[HISS] O vacancy near the interface of SiO2 on the polar faces of 4H-SiC, 3.1 Å into the amorphous SiO2 from interface 1, the Si face, (0001), of 4H-SiC against SiO2 (remark: one site in one model; a metastable level in HSE06; the same calculation in HSE06 missed its lab check): (+2/+1) charge transition level above the VBM of 4H-SiC = 1.47 eV, (+1/0) charge transition level above the VBM of 4H-SiC = 0.53 eV